Computed values

formula & system & theory & remark & NQCC C_Q for Ga-71 [MHz] \\
\hline
amorphous InGaZnO4 with a low mass density of 5.24 g cm⁻³ & Ga atom (bonded to 4 O at 1.82 to 1.85 Å), quenched sample no. 5, free of defects & HSE06 on r2SCAN geometries & such values missed their lab check; a learned potential made the glass & -14.2 \\